Computed values

Q: What does r²SCAN + SOC give for mobile holes (h⁺) in PrTeCl [P4/nmm, No. 129] (remark: The undoped crystal's own electrons and holes change the coefficient by 10 μV/K or more up to 10¹⁸ per cm³ at 600 K and up to 10¹⁹ at 900 K, and the second set's often at heavier doping and lower temperature too. Those values hang on the gap, and on giving electrons and holes the same relaxation time. r2SCAN usually makes a gap too narrow. In the DFT code and without spin-orbit coupling, HSE06 gives these bands a gap of 1.01 eV)?
A: The highest power factor over relaxation time (with a coefficient of at least 100 microvolt per K, 300 K) is 4.2 ×10¹⁰ W/(m K² s).

Task: estimate the r²SCAN + SOC result for mobile holes (h⁺) in CsReF8 [P4/nmm, No. 129] (remark: The holes are so heavy that they may hop rather than move in bands, which the calculation assumes).
Answer: highest power factor over relaxation time (300 K) 2.2 ×10¹⁰ W/(m K² s), highest power factor over relaxation time (600 K) 1.3 ×10¹⁰ W/(m K² s) and highest power factor over relaxation time (900 K) 1.0 ×10¹⁰ W/(m K² s)

Q: What does r²SCAN + SOC give for mobile holes (h⁺) in MgAu2O4 [I41/a, No. 88]?
A: The highest power factor over relaxation time (300 K) is 63 ×10¹⁰ W/(m K² s), the highest power factor over relaxation time (600 K) is 96 ×10¹⁰ W/(m K² s) and the highest power factor over relaxation time (900 K) is 110 ×10¹⁰ W/(m K² s).

Task: estimate the HSE06 + SOC result for electrons in Ba2SrAl2As4 [C2/m].
Answer: highest power factor over relaxation time (300 K) 4.4 ×10¹⁰ W/(m K² s), highest power factor over relaxation time (600 K) 14 ×10¹⁰ W/(m K² s) and highest power factor over relaxation time (900 K) 27 ×10¹⁰ W/(m K² s)

Q: What does HSE06 + SOC give for holes in InAlN2 [I-42d]?
A: The highest power factor over relaxation time (300 K) is 26 ×10¹⁰ W/(m K² s), the highest power factor over relaxation time (600 K) is 65 ×10¹⁰ W/(m K² s) and the highest power factor over relaxation time (900 K) is 88 ×10¹⁰ W/(m K² s).

Q: What does r²SCAN + SOC give for electrons in Bi6WO12 [R-3]?
A: The highest power factor over relaxation time (with a coefficient of at least 100 microvolt per K, 300 K) is 4.3 ×10¹⁰ W/(m K² s).

Q: What does r²SCAN + SOC give for holes in Pd3Ga7 [Im-3m] (remark: The undoped crystal's own electrons and holes change the coefficient by 10 μV/K or more up to 10²¹ per cm³ at 300 K, up to 10²¹ at 600 K and up to 10²¹ at 900 K, and the second set's often at heavier doping and lower temperature too. Those values hang on the overlap, and on giving electrons and holes the same relaxation time. HSE06 gives these bands no gap)?
A: The highest power factor over relaxation time (300 K) is 0.25 ×10¹⁰ W/(m K² s), the highest power factor over relaxation time (600 K) is 0.50 ×10¹⁰ W/(m K² s) and the highest power factor over relaxation time (900 K) is 1.3 ×10¹⁰ W/(m K² s).

Q: What does r²SCAN + SOC give for negative charge carriers (e⁻) in Ba2BiSbS5 [Cmc21, No. 36] (remark: The undoped crystal's own electrons and holes change the coefficient by 10 μV/K or more up to 10¹⁹ per cm³ at 300 K, up to 10²⁰ at 600 K and up to 10²⁰ at 900 K, and the second set's often at heavier doping and lower temperature too. Those values, of which some even have their sign reversed, hang on the gap, and on giving electrons and holes the same relaxation time. r2SCAN can close a real gap. HSE06 gives these bands a gap of 0.22 eV)?
A: The highest power factor over relaxation time (300 K) is 2.8 ×10¹⁰ W/(m K² s), the highest power factor over relaxation time (600 K) is 8.2 ×10¹⁰ W/(m K² s) and the highest power factor over relaxation time (900 K) is 12 ×10¹⁰ W/(m K² s).